r2SCAN run on Ba2RuPbS6 [P4/mmm], at 2 GPa finished: change in volume = -3.110 %
AM05 run on Fe3Ni [Pm-3n, No. 223] (remark: doubtful: it includes the strain energy of another functional's geometry) finished: formation energy = 0.06 eV/atom
r2SCAN run on Ni2InSn3 [P-4m2] finished: calculated band gap = 0.00 eV
PBEsol+SOC run on NdScOS2 [P4/nmm, No. 129] finished: magnetic moment = 0.55 μB/atom